Simulation summary

LiTiCu4 [F-43m] was studied in r²SCAN, where its mass per unit volume equals 6.56 g/cm3, its E_compound − E_competing phases equals 82 meV per atom, its cohesion energy equals 3.63 eV atom⁻¹ and its electronic DOS g(EF) equals 0.80 per eV per atom.
Within r2SCAN+rVV10, ZnCrS2 [I212121] is found to have a mass per unit volume of 3.80 g/cm3, an E_compound − E_competing phases of 182 meV per atom, a cohesion energy of 3.67 eV atom⁻¹ and an electronic DOS g(EF) of 0.12 per eV per atom.
LiAgPb₂F₆ [No. 14] was studied in r²SCAN, where its mass per unit volume equals 7.32 g/cm3, its E_compound − E_competing phases equals 35 meV per atom and its cohesion energy equals 3.90 eV atom⁻¹.
MnAl₂Cl₈ [No. 12] was studied in r2SCAN+U, where its mass per unit volume equals 2.09 g/cm3 and its E_compound − E_competing phases equals 6 meV per atom.